Simulation summary

Q: What does RPBE give for interstitial Br (Br_i) diffusion in cubic Co (cobalt) [Fm-3m] (ferromagnetic, on the way Br takes a site of Co and pushes that atom out, at the highest saddle for diffusion in three dimensions, Br next to 12 Co, host Co displaced off the lattice sites)?
A: The shortest Br-Co interatomic distance is 2.36 Å and the Br offset from the closest perfect-lattice Co position (a vacancy) is 0.28 Å.